| formula | system | method | remark | result |
|---|---|---|---|---|
| amorphous In-Ga-Zn oxide (In:Ga:Zn = 2:1:3) | Zn atom (with a share of the trapped electrons; neighbours O at 1.92, 2.02 and 2.05 Å; nearest metal In at 2.55 Å; 6.4 Å from the defect) at an O vacancy holding one H (charge -1; as H on metal; the missing O was bonded to 3 In and 1 Zn; nearest metals In at 2.0 Å, Zn at 2.4 Å, In at 2.4 Å, In at 2.5 Å and Zn at 2.9 Å) | r²SCAN ΔSCF | not checked against measurements; a learned potential made the glass; metals trap two of the electrons, and in HSE06 such forms are almost never as stable as charge +1; includes a lasting rearrangement of the glass; without the cell's charged background, about 0.2 eV higher per unit of positive charge | Zn 2p XPS binding energy shift vs. the mean over Zn atoms in the defect-free film 0.31 eV |
| amorphous 3:1:2 indium-gallium-zinc oxide | Zn atom (neighbours O at 1.91, 1.91, 2.09 and 2.21 Å; nearest metal Ga at 3.12 Å; 2.15 Å from the defect) at an O vacancy (charge +2; the missing O was bonded to 2 In and 1 Zn; nearest metals Zn at 2.2 Å, In at 2.3 Å, In at 2.4 Å, Zn at 2.7 Å and In at 3.0 Å) | r²SCAN ΔSCF | not checked against measurements; a learned potential made the glass; includes a lasting rearrangement of the glass; without the cell's charged background, about 0.2 eV higher per unit of positive charge | Zn 2p XPS binding energy shift vs. the mean over Zn atoms in the defect-free film 0.16 eV |
| amorphous 1:3:2 indium-gallium-zinc oxide | Zn atom (neighbours O at 1.95, 1.97 and 2.01 Å; H at 1.72 Å; nearest metal Zn at 2.89 Å; 1.7 Å from the defect) at an O vacancy holding two H (charge 0; as two H on metals; the missing O was bonded to 1 Ga and 3 Zn; nearest metals Zn at 1.7 Å, Zn at 2.0 Å, Ga at 2.3 Å, Zn at 2.9 Å and Ga at 3.2 Å) | r²SCAN ΔSCF | not checked against measurements; a learned potential made the glass | Zn 2p XPS binding energy shift vs. the mean over Zn atoms in the defect-free film 0.23 eV |
| amorphous InGaZnO4 generated with a cooling rate of 3 K/ps | nearest metal to an H on metal at an O vacancy holding one H (charge +1) | r²SCAN ΔSCF | not checked against measurements; a learned potential made the glass; without the cell's charged background, about 0.2 eV higher per unit of positive charge; some sites include a lasting rearrangement of the glass | average Zn 2p binding energy shift for 9 sites occupied by Zn, with respect to the Zn average in the defect-free film 0.29 eV; ΔE_B(Zn 2p) relative to the Zn average in the defect-free film (minimum of 9 Zn sites) -0.08 eV; highest Zn 2p core-level shift among 9 Zn sites, relative to the mean Zn 2p binding energy of the defect-free film 0.70 eV |